Calculated properties

[HISS] near-interface C_O after H addition in a stack of amorphous Al2O3 on (001)-oriented bixbyite In2O3, in bixbyite In2O3, 2.5 Å from interface 1 (remark: one site in one model; a metastable level in HSE06; the passivant doesn't stay bonded at the defect; includes a wider rearrangement of the stack; an unsure charge correction; its depth differs with its charge; the same calculation in HSE06 missed its lab check): transition level above valence band of bixbyite In2O3 (+7/+5) = 3.47 eV
[PBEsol on HSE06 geometries] diamond-cubic Ge (space group Fd-3m), Hg on Ge's site, at the measured lattice, charge -1, spin 1/2, about Cs symmetry, nucleus: Ge with 4 Ge at 2.45 Å, 3.94 Å from the atom with the most spin, mean of 2 alike (remark: probably depends on the cell's size; sensitive to the k-mesh): net spin on the atom (in its Voronoi cell) = 0.027 electrons
[DFT (r2SCAN)] α-Ga2O3 (R-3c) doped with Al on 1.56% of the Ga sites (6.5×10²⁰ cm⁻³), periodic array of neutral dopants, at the undoped r2SCAN lattice, site symmetry 3 (remark: not checked against measurements): mean nearest-neighbor distance of Al = 1.934 Å, shortest nearest-neighbor distance of Al = 1.880 Å, longest nearest-neighbor distance of Al = 1.988 Å, displacement of Al from the lattice site = 0.06 Å, mean nearest-neighbor distance of the replaced atom in the undoped host = 1.999 Å
[HSE06-D3(BJ)//r2SCAN+rVV10 with a ωB97M-V cluster correction] H/Ge(001)-(2×1), reaction SiH3(g) + H* → SiH4(g) (abstraction by a radical) at a surface Sn atom next to Ge, 2.56 nm² slab cell (remark: not checked against measurements): reaction energy (from the separated reactants to the separated products) = -1.26 eV, reaction energy (from the separated reactants to the adsorbed products, before desorption) = -1.55 eV, desorption energy of the gaseous product = 0.29 eV
[DFT (r2SCAN)] amorphous In-Ga-Zn oxide (In:Ga:Zn = 2:1:1), O vacancy holding one H (charge +1) (remark: not checked against measurements; a learned potential made the glass; with the core hole its sign may differ; some sites include a lasting rearrangement of the glass): scatter (1σ) of the initial-state O 1s binding-energy shift (among 24 sites, each averaged over the O within 4 Å of the defect, relative to the same atoms without it) = 0.09 eV
[DD-r2SCAN] zircon-type hafnium silicate, Sb on the Hf site, net spin moment: 1 μB for charge -4, 0 μB for charge -5 (remark: one charge is never the lowest (negative U); it has rearranged away from the named sites; an unsure charge correction): transition level above valence band (-4/-5) = 7.28 eV, transition level below conduction band (-4/-5) = 1.31 eV
[DFT (r2SCAN)] P at the coincidence-site interface formed by Ru(0001) and WC-structure TaN(0001) with N termination, 1 solute per 1.01 nm², 16:13 surface unit cell match, twist angle 13.9°, TaN strain 2.2% and 2.2% (remark: not checked against measurements; an idealized interface, with no sites tried inside the TaN; the fracture surfaces are metastable): free-surface segregation energy from a substitutional site in bulk Ru (negative if bound) (solute on the Ru fracture surface) = -2.61 eV
[ωB97M-V//r2SCAN+rVV10] HfO2(-111) (monoclinic, fluorinated surface, 18.3 F/nm²), etch step HCl(g) → Cl (on 1 Hf) + H (on 1 O), with the surface's Hf-F and Hf-F formed, and O-Hf and Hf-F parted (HCl splitting its H-Cl bond, starting over Hf and O), lateral cell area of 1.31 nm² (remark: not checked against measurements; the surface is metastable, as it has a lower form): adsorption energy before reaction (negative if bound) = -0.36 eV, reaction energy (from the separated reactants to the product) = 0.57 eV
[rev-vdW-DF2] CH2CNCH2 adsorbed on Al/Cu-terminated η2-CuAl(001) (axes b < c < a): net Bader charge on the adsorbate = -1.91 e, work function change on adsorption (one adsorbate per 1.23 nm²) = 0.04 eV, highest harmonic wavenumber of the adsorbate = 3046 cm-1
[DFT (PBEsol)] in-plane migration of the substitutional Ti plus Ni-site vacancy pair along the Σ3 (112)[1-10] symmetric tilt boundary of NiAl with the CsCl structure (remark: not checked against measurements; may depend on the cell's width): segregation energy from the same defect in bulk NiAl (negative if bound) = -0.68 eV
[PBEsol on HSE06 geometries] zinc-blende InP (space group F-43m), Mg on In's site next to P on In's site, charge 0, spin 1/2, about C1 symmetry, nucleus: P with 3 In at 2.56 to 2.57 Å and 1 P at 2.64 Å, with the most spin (remark: the isotropic part lacks core polarization; in a test radical the isotropic part was over 25% off the all-electron value): isotropic ³¹P hyperfine coupling a = 611 MHz, axial ³¹P hyperfine coupling b (A∥ = a + 2b) = 85.1 MHz
[BEEF-vdW on rev-vdW-DF2 geometries] bare (100) surface of ZrN, ordered monolayer of the amine C12H27N (R-NH2 → RNH2*, R = dodecyl), 4.77 molecules/nm², 1 per cell (remark: this kind of calculation missed its lab check; such changes were mostly too negative; its size may be too small, as electrons can leak through the layer): change in work function on coating = -0.74 eV
[CCSD(T)//ωB97X-D3(BJ)] the gas-phase insertion Si(CH3)4 + SiHCl → CH3SiHClSi(CH3)2CH3 (remark: the same calculation in ωB97M-V missed its lab check on activation energies): activation enthalpy at 298 K (from separated reactants, singlet path) = 73.0 kJ/mol
[DD-PBE0 on HSE06 geometries] silicon, complex of an Au substitutional and a Bi substitutional, charge -1, spin 1/2, about C1 symmetry, nucleus: Bi with 3 Si at 2.62 Å and 1 Au at 2.78 Å, part of the defect, 3.81 Å from the atom with the most spin (remark: the isotropic part lacks core polarization): isotropic ²⁰⁹Bi hyperfine coupling a = -128 MHz, axial ²⁰⁹Bi hyperfine coupling b (A∥ = a + 2b) = -2.57 MHz
[DFT (r2SCAN)] rhodium aluminide (space group Pm-3m, cubic), vacancy-mediated migration of Si, from substitutional Si on the Rh sublattice plus an Rh vacancy, the most stable pair having Si on an Al site (remark: not checked against measurements; the host rearranges differently round the pair and the lone vacancy): solute-vacancy binding energy (positive if they attract) = 0.22 eV
[transition-state theory on r2SCAN+rVV10] one Rh adatom at the A step of Ag(111), the step with a square microfacet (remark: this method missed its lab check on barriers; the adatom is metastable, as it's lower once it enters or rearranges the surface): rate per path of hopping along the step's foot (25 °C) = 10000 s⁻¹, rate per path of hopping along the step's foot (100 °C) = 550000 s⁻¹, rate per path of hopping along the step's foot (250 °C) = 5.1e+07 s⁻¹, rate per path of hopping along the step's foot (400 °C) = 6.3e+08 s⁻¹
[DFT (r2SCAN)] HZO (space group Pc, monoclinic), complex of Si on the Hf site and the O vacancy, on the O sublattice with 2 Hf and 2 Zr neighbours, average bond length 2.19 Å, total magnetization 1 μB for q = +1 and 0 μB for q = 0, in a metastable structure at q = 0 (remark: one charge is never the lowest (negative U); such barriers missed their lab check, and real ones can be far lower): classical capture barrier from the configuration-coordinate curves (electron capture at charge +1) = 0.03 eV, Marcus capture barrier (electron capture at charge +1) = 0.02 eV
[DFT (r2SCAN)] an N vacancy near the interface of pseudomorphic Al0.25Ga0.75N on GaN(0001), 6.0 Å into the Al0.25Ga0.75N from interface 1, the Ga face, (0001), of GaN against Al0.25Ga0.75N, total charge +1, reaction: the N vacancy + H2 → 2 H on its cations (remark: one path at one site in one model; the H2 is bound to the site; only H's modes are counted; not checked against measurements): zero-point correction to the forward barrier (with hydrogen) = -0.119 eV, zero-point correction to the forward barrier (with deuterium) = -0.084 eV, zero-point correction to the reverse barrier (with hydrogen) = -0.053 eV, zero-point correction to the reverse barrier (with deuterium) = -0.038 eV, zero-point correction to the reaction energy (with hydrogen) = -0.066 eV, zero-point correction to the reaction energy (with deuterium) = -0.047 eV
[RPBE//r2SCAN+rVV10] uncovered Ti(0001) surface, reaction NH3 → NH2* + H* (dissociative adsorption), 1.19 nm² slab cell (remark: not checked against measurements; its electronic state is in doubt; r2SCAN+rVV10's magnetism here may be an artefact): adsorption energy before reaction (negative if bound) = -0.65 eV, reaction energy (from the separated reactants to the product) = -1.77 eV, reaction energy (from the separated reactants to the product, at the best site found) = -2.14 eV
[DD-PBE0 on HSE06 geometries] monoclinic zirconia, Co on the Zr site, charge +2, spin 5/2, about C1 symmetry, nucleus: O with 1 Co at 1.92 Å and 3 Zr at 2.21 to 2.40 Å, 1.92 Å from the atom with the most spin (remark: a lower, rearranged state exists; the ground state is unsure): isotropic ¹⁷O hyperfine coupling a = -3.89 MHz, axial ¹⁷O hyperfine coupling b (A∥ = a + 2b) = 1.66 MHz, quadrupole coupling eQVzz/h of ¹⁷O = -4.31 MHz, net spin on the atom (in its Voronoi cell) = 0.071 electrons
[rev-vdW-DF2//r2SCAN+rVV10] a-HfOF2, reaction Hf* + 4 F* + NH3(g) → Hf vacancy + HfF4(NH3)(g) at a top Hf atom (originally bonded to 6 F), lateral cell area of 1.39 nm² (remark: not checked against measurements; one site of one small amorphous model): overall reaction energy per atom removed = 1.26 eV
[DFT (r2SCAN)] amorphous In-Ga-Zn-O (In:Ga:Zn = 2:3:1), O atom (bonded to 2 In and 1 Ga; 2.58 Å from the defect) at an O vacancy with one H 2.0 Å away (charge -1; as H on metal; the missing O was bonded to 1 In and 2 Ga; the metals nearest to the vacant site are In at 1.5 Å, Ga at 2.0 Å, Ga at 2.6 Å, Zn at 3.3 Å and Ga at 3.4 Å) (remark: such values missed their lab check; a learned potential made the glass; it may ionize in a larger cell; metals trap two of the electrons, and in HSE06 such forms are almost never as stable as charge +1): quadrupole coupling C_Q of ¹⁷O = 5.07 MHz, field-gradient asymmetry η = 0.19
[harmonic transition-state theory on optB88-vdW//rev-vdW-DF2] the reaction CH3CH2OH* → CH3CHOH* + H* on Mo(110) precovered with 1.7 PhEt per nm², 1.75 nm² cell, PhEt: ethylbenzene (remark: the same calculation in rev-vdW-DF2 missed its lab check on clean surfaces' barriers; the search may have missed a lower arrangement of the layer; any barrier to entering the layer is left out): log10 of the reaction probability per collision from the gas (300 °C, if the layer doesn't block it) = -3.0
[DFT (r2SCAN)] aluminum nitride (space group F-43m, cubic), pure shear stress on the (111) plane in the [1-10] direction: distance between the Al-N neighbours that the load stretches most (at 0% shear strain) = 1.891 Å, distance between the Al-N neighbours that the load stretches most (at 1.4% shear strain) = 1.891 Å, distance between the Al-N neighbours that the load stretches most (at 3.5% shear strain) = 1.892 Å, distance between the Al-N neighbours that the load stretches most (at 7% shear strain) = 1.894 Å, distance between the Al-N neighbours that the load stretches most (at 10.5% shear strain) = 1.896 Å, distance between the Al-N neighbours that the load stretches most (at 14% shear strain) = 1.900 Å